Q: What does HSE06 hybrid DFT give for a Ga–Li defect pair ($\mathrm{Ga_{Al}}$–$\mathrm{Li_{Al}}$) in 2H-AlN (charge +1, spin 3/2, about Cs symmetry, nucleus: Al with 4 N at 1.87 to 1.89 Å, 3.81 Å from the atom with the most spin, mean of 2 alike)?
A: The quadrupole coupling constant C$_Q$(²⁷Al) is 3.66 MHz, the EFG asymmetry parameter η is 0.38, the ∫(ρ↑ − ρ↓) dV over the atom's Voronoi cell is -0.003 electrons, the s-orbital spin population in the atom's PAW sphere is -0.003 electrons, the p-projected spin magnetization within the atom's PAW sphere is -0.005 electrons and the d contribution to the site's PAW-sphere spin magnetisation is 0.004 electrons.

Q: What does HSE06 hybrid DFT give for a Zr–Zr defect pair ($\mathrm{Zr_{Al}}$–$\mathrm{Zr_{Al}}$) in alpha-Al$_2$O$_3$ [R$\bar{3}$c, #167] (charge +1, spin 1/2, about D3 symmetry, nucleus: Al with 6 O at 1.83 to 2.01 Å, 3.51 Å from the atom with the most spin, mean of 6 alike)?
A: The quadrupole coupling constant C$_Q$(²⁷Al) is -3.73 MHz, the EFG asymmetry parameter η is 0.74 and the ∫(ρ↑ − ρ↓) dV over the atom's Voronoi cell is 0.001 electrons.

Q: What does HSE06 hybrid DFT give for an Al–Ti defect pair ($\mathrm{Al_{Hf}}$–$\mathrm{Ti_{Hf}}$) in monoclinic HfO$_2$ [P2$_1$/c, #14] (charge 0, spin 1/2, about C1 symmetry, nucleus: Al with 6 O at 1.85 to 2.10 Å, part of the defect, 2.1 Å from the atom with the most spin) (remark: a lower, rearranged state exists)?
A: The quadrupole coupling constant C$_Q$(²⁷Al) is 6.70 MHz, the EFG asymmetry parameter η is 0.48, the ∫(ρ↑ − ρ↓) dV over the atom's Voronoi cell is -0.007 electrons, the s-orbital spin population in the atom's PAW sphere is -0.002 electrons, the p-projected spin magnetization within the atom's PAW sphere is -0.003 electrons and the d contribution to the site's PAW-sphere spin magnetisation is -0.001 electrons.

Task: estimate the HSE06 hybrid DFT result for Al on Sn's site next to Al on Sn's site in rutile SnO2 [P42/mnm] (charge -1, spin 1/2, about Cs symmetry, nucleus: Al with 6 O at 1.87 to 2.16 Å, part of the defect, 2.16 Å from the atom with the most spin).
Answer: quadrupole coupling constant C$_Q$(²⁷Al) -3.92 MHz, EFG asymmetry parameter η 0.70, ∫(ρ↑ − ρ↓) dV over the atom's Voronoi cell -0.007 electrons, s-orbital spin population in the atom's PAW sphere -0.001 electrons, p-projected spin magnetization within the atom's PAW sphere -0.003 electrons and d contribution to the site's PAW-sphere spin magnetisation -0.001 electrons

Task: estimate the r²SCAN on HSE06 geometries result for an Al–Sr defect pair ($\mathrm{Al_{La}}$–$\mathrm{Sr_{La}}$) in hexagonal La$_2$O$_3$ (charge 0, spin 1/2, about C1 symmetry, nucleus: Al with 4 O at 1.79 to 1.81 Å, part of the defect, 3.36 Å from the atom with the most spin) (remark: a lower, rearranged state exists).
Answer: quadrupole coupling constant C$_Q$(²⁷Al) 6.09 MHz and ∫(ρ↑ − ρ↓) dV over the atom's Voronoi cell -0.002 electrons

Task: estimate the r²SCAN on HSE06 geometries result for Al on Ge's site next to P on Ge's site in alpha-quartz GeO2 [P3121] (charge +1, spin 1/2, about C1 symmetry, nucleus: Al with 4 O at 1.69 to 1.85 Å, part of the defect, 1.85 Å from the atom with the most spin) (remark: HSE06, which gave the structure, may spread the hole too far; the sign means little, as η is near 1).
Answer: quadrupole coupling constant C$_Q$(²⁷Al) -12.0 MHz

Task: estimate the PBEsol on HSE06 geometries result for an Al–Al defect pair ($\mathrm{Al_{Hf}}$–$\mathrm{Al_{Hf}}$) in HfZrO$_4$ (hafnium zirconium oxide) [Pc, #7] (polar orthorhombic phase, Hf and Zr in alternate (001) planes, charge -1, spin 1/2, about C1 symmetry, nucleus: Al with 6 O at 1.86 to 2.03 Å, part of the defect, 1.86 Å from the atom with the most spin) (remark: this charge is never the stable one).
Answer: quadrupole coupling constant C$_Q$(²⁷Al) -6.33 MHz and ∫(ρ↑ − ρ↓) dV over the atom's Voronoi cell -0.006 electrons